Calculated properties

SnMgN$_{2}$ (No. 160) by PET-OMat-S (machine-learned potential) -> elastic constant C$_{44}$ 48.30 GPa, Poisson's ratio (Hill) 0.274, longitudinal sound velocity v$_{l}$ (polycrystalline) 6.236 km/s, transverse sound velocity v$_{t}$ of the polycrystalline aggregate 3.480 km/s, θ$_{D}$^el 473.2 K
ordered Sn$_{0.1}$Ge$_{0.3}$Si$_{0.6}$ (No. 160) by GFN1-xTB (tight binding) -> elastic constant C$_{44}$ 30.90 GPa, Poisson's ratio (Hill) 0.319, empirically predicted hardness H$_{V}$ 4.623 GPa, longitudinal sound velocity v$_{l}$ (polycrystalline) 5.682 km/s, transverse sound velocity v$_{t}$ of the polycrystalline aggregate 2.932 km/s, θ$_{D}$^el 341.0 K
SnPb$_{2}$Se$_{3}$ (No. 164) by GGA-PBEsol -> elastic constant C$_{44}$ 49.10 GPa, Poisson's ratio (Hill) 0.259, longitudinal sound velocity v$_{l}$ (polycrystalline) 3.521 km/s, transverse sound velocity v$_{t}$ of the polycrystalline aggregate 2.007 km/s, θ$_{D}$^el 219.4 K
K2ZnGeCl6 (R3) by PET-OMat-S (machine-learned potential) -> elastic constant C$_{44}$ 3.66 GPa, Poisson's ratio (Hill) 0.317, longitudinal sound velocity v$_{l}$ (polycrystalline) 2.448 km/s, transverse sound velocity v$_{t}$ of the polycrystalline aggregate 1.268 km/s, θ$_{D}$^el 129.8 K
Sn$_{4}$Cr (No. 229) by HSE -> elastic constant C$_{44}$ 26.73 GPa, largest local magnetic moment (spin contribution) 3.580 μB, Poisson's ratio (Hill) 0.271, longitudinal sound velocity v$_{l}$ (polycrystalline) 3.587 km/s, transverse sound velocity v$_{t}$ of the polycrystalline aggregate 2.010 km/s, θ$_{D}$^el 225.0 K
W$_{2}$NiCoSb$_{4}$ (No. 164) by SevenNet-l3i5 (machine-learned potential) (remark: doubtful: it relaxed to a cell whose proportions differ from the given one's by over 8%) -> elastic constant C$_{44}$ 70.65 GPa, Poisson's ratio (Hill) 0.417, longitudinal sound velocity v$_{l}$ (polycrystalline) 3.456 km/s, transverse sound velocity v$_{t}$ of the polycrystalline aggregate 1.303 km/s, θ$_{D}$^el 165.1 K
MoNbZrP$_{3}$ (No. 146) by PET-MAD-S 1.6 (machine-learned potential) -> elastic constant C$_{44}$ 165.3 GPa, Poisson's ratio (Hill) 0.209, longitudinal sound velocity v$_{l}$ (polycrystalline) 6.923 km/s, transverse sound velocity v$_{t}$ of the polycrystalline aggregate 4.197 km/s, θ$_{D}$^el 546.6 K
NaGeSb (No. 160) by PET-OMat-S (machine-learned potential) -> elastic constant C$_{44}$ 10.17 GPa, Poisson's ratio (Hill) 0.257, longitudinal sound velocity v$_{l}$ (polycrystalline) 3.372 km/s, transverse sound velocity v$_{t}$ of the polycrystalline aggregate 1.928 km/s, θ$_{D}$^el 208.7 K
AlGa$_{2}$In$_{2}$P$_{5}$ (No. 160) by PET-MAD-S 1.6 (machine-learned potential) -> elastic constant C$_{44}$ 34.85 GPa, Poisson's ratio (Hill) 0.270, empirically predicted hardness H$_{V}$ 5.935 GPa, longitudinal sound velocity v$_{l}$ (polycrystalline) 5.531 km/s, transverse sound velocity v$_{t}$ of the polycrystalline aggregate 3.106 km/s, θ$_{D}$^el 364.7 K
InBiSe$_{2}$ (No. 166) by PET-OMAD-S (machine-learned potential) -> elastic constant C$_{44}$ 29.05 GPa, Poisson's ratio (Hill) 0.333, longitudinal sound velocity v$_{l}$ (polycrystalline) 2.926 km/s, transverse sound velocity v$_{t}$ of the polycrystalline aggregate 1.463 km/s, θ$_{D}$^el 162.1 K
Al$_{6}$AuCa (No. 123) by MACE-MPA-0 (machine-learned potential) -> elastic constant C$_{44}$ 37.00 GPa, Poisson's ratio (Hill) 0.302, longitudinal sound velocity v$_{l}$ (polycrystalline) 5.222 km/s, transverse sound velocity v$_{t}$ of the polycrystalline aggregate 2.781 km/s, θ$_{D}$^el 340.7 K
SnSi$_{6}$C$_{2}$Ge$_{5}$ (No. 160) by MACE-MPA-0 (machine-learned potential) -> elastic constant C$_{44}$ 32.45 GPa, Poisson's ratio (Hill) 0.309, empirically predicted hardness H$_{V}$ 5.461 GPa, longitudinal sound velocity v$_{l}$ (polycrystalline) 5.630 km/s, transverse sound velocity v$_{t}$ of the polycrystalline aggregate 2.958 km/s, θ$_{D}$^el 366.8 K